Computed values

r2SCAN+rVV10 predicts that a surface N atom (bonded to 3 Si, and to Hf of the adsorbate; 0.3 Å above the adsorbate-free surface's top heavy atom) beside intact adsorbed Hf(NMe2)4 on clean β-Si3N4(10-10) surface (adsorbate coverage of 0.76 per nm²) (remark: at best metastable, as a reacted form is lower; a bond of the surface opens) has a minimum bond distance r_min(N–Si) of 1.74 Å, a max. N-Si bond distance of 1.92 Å and a surface–adsorbate N–Hf bond length of 2.57 Å.